Computed values

Si–Ge bond cleavage in Si(GeH₃)(OH)₂-GeH₃ (a cluster model of SiGe) by F⁻ in aqueous solution, plus 4 explicit H2O, etchant conc. 1 M, proceeding associatively; LC-ωPBE-D3(BJ)/SMD//B3LYP-D4 (remark: this method missed its lab check; ωB97M-V's barriers for Ge and SiGe are far above those from measured etch rates); maximum Gibbs energy rise from the reactants or any minimum to a later transition state at 25 °C 47.9 kJ/mol; base-10 logarithm of the per-bond Eyring rate in s⁻¹ at 25 °C and an etchant concentration of 1 mol L⁻¹ 4.4
hydroxylated monoclinic HfO2(-111), with 2.3 terminal OH, 2.3 bridging OH and 2.3 H2O per nm², C atom (bonded to 3 H and C) of intact adsorbed EtSH, coverage 0.76 per nm²; HSE06 ΔSCF on r²SCAN+rVV10 geometries (remark: its lab check passed, but had no case like this); EB(C 1s) (adsorbate-free surface E_vac = 0, calibrated to one experimental line) 290.15 eV
Br-doped InGaZnO₄ (R3m, 6.25% of O sites substituted, 3.1×10²¹ cm⁻³), Ga/Zn layer-ordered crystal, charge-neutral dopants repeated periodically, Ga_1Zn_3-coordinated site of symmetry 3m, cell at the pristine-host r2SCAN lattice, spin-orbit omitted; r2SCAN (remark: not checked against measurements; the structure may be peculiar to so small a cell; the Fermi level is uncertain); Fermi level position with respect to the conduction band edge (EF − Ec) 1.776 eV
Si(111), with one H on each top Si atom, etch step (*Si)SiI3 + HF(g) → *SiH + SiI3F(g) (HF breaking the last Si-Si back bond), 1.15 nm² cell; r²SCAN+rVV10 (remark: its k-points omit Γ, so the gap may be too wide); lowest unoccupied orbital energy ε_LUMO of the slab relative to E_vac (post-step, any volatile product removed) -3.62 eV
clean NiO(100) surface, etch step PF3(g) → F (on 1 Ni) + PF2 (on 1 O), which forms POF2, where the POF2 is held as an anion (PF3 breaking its P-F bond), 1.38 nm² surface cell; transition-state theory on rev-vdW-DF2//r²SCAN+rVV10 (remark: not checked against measurements; no Hubbard U); log10 of the rate per empty site in s⁻¹ for gas-phase reactant at 1 Torr crossing the barrier at 25 °C -0.5; log10 of the rate per empty site in s⁻¹ for gas-phase reactant at 1 Torr crossing the barrier at 250 °C 0.4; log10 of the rate per empty site in s⁻¹ for gas-phase reactant at 1 Torr crossing the barrier at 600 °C 1.0
the reactant complex of the gas-phase protolysis ZnCl2 + (CH3)3CNH2 → Zn((CH3)3CNH)Cl + HCl, singlet; ωB97X-D3(BJ); Zn-Cl bond length (bond that breaks during the reaction) 2.16 angstrom; Mayer bond order of the Zn–Cl bond broken in the reaction 0.98; H-N bond length (bond that breaks during the reaction) 1.02 angstrom; Mayer bond order of the H–N bond broken in the reaction 0.95; Zn-N bond distance (bond that forms during the reaction) 2.09 angstrom; Zn–N Mayer BO (bond made in the reaction) 0.45
ordered Ga₀.₂₅Al₀.₇₅P in P4̄3m, substitutional gold on the aluminum site (Au_Al), ordered phase of the alloy; r²SCAN with HSE06 band edges (remark: spin-orbit coupling matters here, and is left out; less sure for a partly filled d or f shell); (+1/0) charge transition level above the VBM 0.35 eV; (+1/0) charge transition level below the CBM 1.95 eV; (0/-1) charge transition level above the VBM 1.04 eV; (0/-1) charge transition level below the CBM 1.27 eV; (-1/-2) charge transition level above the VBM 1.50 eV; (-1/-2) charge transition level below the CBM 0.81 eV
gallium arsenide (GaAs) in F4̄3m, O_i at the 90° Ga-core Shockley partial, Burgers vector 1/6⟨112⟩, line along ⟨110⟩, glide plane (111), core structure: glide set, with the double-period reconstruction, one defect per 16.0 Å of line; HSE06 on r²SCAN geometries (remark: the same calculation in r2SCAN missed its lab check in Si; includes the potential of a charged line, which depends on the cell); segregation energy from the bulk (charge state 0) to the dislocation core (charge state +2), Fermi level at mid-gap, sign chosen so that positive means attraction 1.55 eV
osmium (Os) in P6₃/mmc, interstitial carbon (Cᵢ) diffusion, direction of minimum diffusivity, lying in the (001) plane; RPBE + harmonic transition-state theory on rescaled r²SCAN geometries and vibrations (remark: the same calculation in r2SCAN missed its lab check on diffusivities); log₁₀[D(100 °C)/(m² s⁻¹)] -27.5; log₁₀[D(400 °C)/(m² s⁻¹)] -18.0; log₁₀[D(800 °C)/(m² s⁻¹)] -13.5; activation energy for diffusion from the Arrhenius slope at 400 °C 1.58 eV; base-10 logarithm of the Arrhenius prefactor for diffusion in m²/s at 400 °C -6.1
Cl-covered InP(110) at a coverage of 1.4 Cl atoms/nm², starting from the clean surface, 1.47 nm² surface cell; r²SCAN+rVV10 (remark: a rebuilt layer, which a real surface needn't reach); mean net atomic charge (Bader) after modification, surface In with 1 added Cl neighbours 1.01 e
Si₄₆N₃₂C₂₆H₂₈ model of a-SiCN:H at 21 at% H, reaction Si-C + H2 → Si-H + H-C of one molecule with one Si-C bond, after the molecule has cleaved one typical 1.91 Å bond between the attacked Si center with 2 N and 2 C ligands and a leaving C connected to 1 H and 3 Si at 97, 112 and 127 degrees to that bond; r²SCAN+rVV10 (remark: the glass is a bond-switching model); distance between the attacked Si and the leaving C 2.96 angstrom; distance between the attacked Si and the attacking H of the molecule 1.47 angstrom; attacking hydrogen–transferred hydrogen separation 1.96 angstrom; C(leaving)–H(transferred) distance 1.08 angstrom
SiCl₄_ad on the NiSi(111) facet terminated by both Ni and Si and already bearing Cl adatoms at an areal density of 6.9 nm⁻², surface cell area 1.16 nm²; RPBE//rev-vdW-DF2 (remark: the same calculation in rev-vdW-DF2 missed its lab check on clean surfaces); E_ads (negative if bound) 0.26 eV; change in adsorption energy relative to the clean surface (positive = weaker binding) 0.02 eV